BeNiF6 (P-1) was studied in HSE06, where its theoretical direct band gap equals 3.36 eV.